GGA-PBEsol run on cubic K2AgMnF6 (space group #225) finished: total magnetic moment per atom = 0.40 Bohr magnetons per atom